compound, symmetry, case, theory, result
BaCa3Co2Na2N2, Fmmm, -, PBEsol+DMFT, largest screened d-shell local moment in the paramagnetic phase 0.281 μB; highest instantaneous on-site magnetic moment of the d electrons 1.455 μB; quasiparticle mass enhancement 1.306
Fe4TiSi3, P4/mmm, -, PBEsol+DMFT, largest screened d-shell local moment in the paramagnetic phase 0.057 μB; highest instantaneous on-site magnetic moment of the d electrons 1.586 μB
Mn3GaVSe8, "R3m, No. 160", "neutral selenium-site vacancy (v_Se) (next to 1 Ga and 3 Mn), 26-atom cell", PBEsol+DMFT, largest screened d-shell local moment in the paramagnetic phase 3.805 μB; highest instantaneous on-site magnetic moment of the d electrons 3.938 μB
(100)-oriented ZrNbGa surface, "P4/nmm, No. 129", 3.8 Å film, PBEsol+DMFT, largest screened d-shell local moment in the paramagnetic phase 0.116 μB; highest instantaneous on-site magnetic moment of the d electrons 1.772 μB; quasiparticle mass enhancement 1.039
(100)-oriented CrIr surface, "Cmmm, No. 65", 11.4 Å film, PBEsol+DMFT, largest screened d-shell local moment in the paramagnetic phase 3.930 μB; highest instantaneous on-site magnetic moment of the d electrons 4.101 μB
WMoS2Te2, P2/m, "sheet, 2 layers", PBEsol+DMFT, largest screened d-shell local moment in the paramagnetic phase 0.075 μB; highest instantaneous on-site magnetic moment of the d electrons 1.751 μB
NbRh5, -, "(100) film, about 8 Å thick, with Hf for the outermost Nb", PBEsol+DMFT, largest screened d-shell local moment in the paramagnetic phase 0.216 μB; highest instantaneous on-site magnetic moment of the d electrons 1.689 μB; quasiparticle mass enhancement 1.241
(100)-oriented NbFeNi2 surface, "I4/mmm, No. 139", 9.0 Å film, PBEsol+DMFT, largest screened d-shell local moment in the paramagnetic phase 2.538 μB; highest instantaneous on-site magnetic moment of the d electrons 2.736 μB
Fe4Co5, I4/mmm, -, PBEsol+DMFT, largest screened d-shell local moment in the paramagnetic phase 2.241 μB; highest instantaneous on-site magnetic moment of the d electrons 2.586 μB
fluorite-type nickel disilicide, -, -, PBEsol+DMFT, largest screened d-shell local moment in the paramagnetic phase 0.000 μB; highest instantaneous on-site magnetic moment of the d electrons 0.973 μB
A15 Mo3Sn, "Pm-3n, No. 223", "tantalum substituting for molybdenum (Ta_Mo), 1 in 24", PBEsol+DMFT, largest screened d-shell local moment in the paramagnetic phase 0.103 μB; highest instantaneous on-site magnetic moment of the d electrons 1.772 μB
W2MoVTe8, "P3m1, No. 156", "neutral tellurium-site vacancy (v_Te) (site 2 of 8), 36-atom cell", PBEsol+DMFT, largest screened d-shell local moment in the paramagnetic phase 1.397 μB; highest instantaneous on-site magnetic moment of the d electrons 2.270 μB